Task: estimate the DFT-PBE result for a neutral native aluminum interstitial in GaAl5N6 in Cm, monoclinic (24-atom supercell, elemental reference states).
Answer: E_form 7.3 eV

Task: estimate the MS2 result for the (110) surface of zinc-blende GaAs in F-43m (10.0 Å film).
Answer: ionization potential (IP) 5.1 eV
Experimentally, it has an ionisation energy of 5.47 eV ((110) face, 300 K, photoelectric threshold).

Q: What does DFT (LDA) give for In2Bi in P-6m2 (remark: doubtful: it includes the strain energy of another functional's geometry)?
A: The formation energy from the elements is 0.0 eV/atom.

Q: What does MS2 give for the (100) surface of HfSi4C5 in I-4 (10.6 Å film)?
A: The calculated E_g is 0.2 eV.

Q: What does DFT (LDA) give for the (11-20) In2Ga2PAs3 surface in R3m, rhombohedral (film thickness 4.1 Å)?
A: The surface energy σ is 0.6 J/m^2.

Q: What does DFT-PBE give for the (11-20) InGaPSb surface in R3m, rhombohedral (film thickness 8.6 Å)?
A: The CBM depth below vacuum is 3.9 eV.

Task: estimate the r2SCAN+rVV10 result for a nitrogen atom occupying a selenium lattice site (site 2 of 2) in Pd2Te2SeS in P3m1, trigonal (1 out of 6).
Answer: average DOS within approximately ±0.4 eV of the Fermi level 0.435 states/eV per atom

Q: What does PET-OMAD-S+D3(BJ) (machine-learned potential) give for an isolated sheet of BiSbTe3 in R3m, rhombohedral (3-layer stack)?
A: The cleavage energy is 0.8 J/m^2.